DFT results

PBEsol at r2SCAN's lattice gives substitutional O in Si-I (charge -1, C2v symmetry, local vibrational mode: the 2nd highest of 2, mostly of atoms other than the defect's O) a harmonic frequency calculated in the 64-atom host supercell with one k-point of 525 cm⁻¹.
RPBE at r2SCAN's lattice predicts that the O vacancy adjacent to an interstitial H atom in low quartz (SiO2) (charge -1, C1 symmetry, local vibrational mode: the 2nd highest of 2, in a phonon gap) (remark: its lab check passed, but had no case like this) has a harmonic frequency ω of 944 cm⁻¹.